DFT results

crystal; symmetry; case; method; calculated band gap [eV]; observed
AgNCO; R-3; at 4 GPa; TASK; 3.88; -
orthorhombic Ca2SnTe3; Immm; uniaxially strained by -2% along [010]; HISS+SOC; 1.53; -
PtSeSO8; Cm; -; MGGAC; 2.73; -
tetragonal SrPdSi3; I4mm; -; PBEsol+SOC; 0.00; -
hexagonal AlN; P6_3/mmc; -; GGA-PBEsol; 4.76; AlN (wurtzite, P63mc): band gap = 6.23 eV
ScLu2AlO6; C2/m; -; DD-r2SCANH; 6.42; -
tetragonal PbO2; I4_1/amd; -; HSE; 0.65; PbO2 (β, P42/mnm): optical gap = 1.7 eV
trigonal Ge2SSeTe2; P3m1; keeping the Hf2SSeTe2 lattice; HSEsol; 0.00; -
Mg2Nb2S7; C2/m; -; HSE; 1.37; -
trigonal TiTa3Nb2C3; P3m1; -; WC; 0.00; -
monoclinic PtSBr2; P2_1/m; -1% (100) biaxial strain; LDA; 1.06; -
trigonal Sn2GeSi5; P3m1; -1.6% (0001) biaxial strain; GGA-PBEsol; 0.00; -
trigonal BaNiZnF6; P312; -; r2SCAN+rVV10; 3.51; -
monoclinic ZrSnS4; Cm; -; r2SCAN+D3(BJ); 1.35; -
Rb2Li2PtO4; C2/m; on the lattice of K2Li2PtO4; HSE; 2.97; -
rhombohedral Sc2SiTe; R-3m; +1% (10-10) biaxial strain; AM05; 0.00; -
tetragonal zircon BiVO4; I4_1/amd; -; DD-RSH-CAM; 4.65; -
trigonal SrMg2N2; P-3m1; -1% (0001) biaxial strain; HSE; 2.92; -
Ac2PH2Br; P-3m1; -; HISS+SOC; 2.54; -
chalcopyrite MgSnP2; -; -; optB88-vdW; 1.11; -
monoclinic LiTcCl6; C2/m; -; BEEF-vdW; 0.00; -
zincblende GaAs; F-43m; uniaxially strained by +2.4% along [111]; r²SCAN; 0.72; unstrained GaAs (sphalerite, F-43m): band gap = 1.42 eV (298 K)
trigonal CaLaZnCu; P3m1; -; optPBE-vdW; 0.00; -
trigonal TlAlPAs; P3m1; keeping the InAlPAs lattice; r2SCAN+rVV10+SOC; 0.18; -
monoclinic La3SbBiAs; C2/c; at p = 2 GPa; HISS+SOC; 0.00; -
Ti4PtZn; P4/mmm; -; HSE; 0.00; -
orthorhombic Ge2S3Te; Pmn2_1; -; rVV10; 0.00; -
tetragonal Mg2Hf2Pd; I4/mmm; -; HISS; 0.00; -
cubic MgZrIrRh; F-43m; keeping the MgTiIrRh lattice; GGA-PBEsol; 0.00; -
FeO2; P42nm; +1.6% uniaxial strain along [100], other dimensions held; GGA-PBEsol; 0.00; -
hexagonal Mo4SnGeC2; P-6m2; -; optPBE-vdW; 0.00; -
PtCuPSe2; Cmc21; -; r²SCAN; 0.00; -